α-Al<sub>2</sub>O<sub>3</sub> (No. 167), Zr replacing Al adjacent to Si replacing Al, charge -1, spin 1/2, about C1 symmetry, nucleus: O with 1 Si at 1.75 Å and 3 Al at 1.87 to 2.13 Å, 3.58 Å from the atom with the most spin / r²SCAN on HSE06 geometries (remark: this charge is never the stable one) / ¹⁷O quadrupole coupling constant: 2.75 MHz / atomic spin population (Voronoi partitioning): 0.010 electrons
HfO2 (Pca21), Sc on Hf's site, charge 0, spin 1/2, about C1 symmetry, nucleus: O with 1 Sc at 2.16 Å and 2 Hf at 2.24 to 2.25 Å, with the most spin / r²SCAN on HSE06 geometries (remark: a lower, rearranged state exists; the electron may be partly the host's own) / ¹⁷O quadrupole coupling constant: -11.9 MHz / atomic spin population (Voronoi partitioning): 0.715 electrons
HfZrO4 (Pc), Ag on Hf's site, polar orthorhombic phase, Hf and Zr in alternate (001) planes, charge +1, spin 1, about C1 symmetry, nucleus: O with 2 Zr at 2.18 to 2.27 Å, 1 Hf at 2.24 Å, 1 O at 2.35 Å and 1 Ag at 2.52 Å, with the most spin / r²SCAN on HSE06 geometries (remark: a lower, rearranged state exists) / ¹⁷O quadrupole coupling constant: -11.1 MHz / atomic spin population (Voronoi partitioning): 0.657 electrons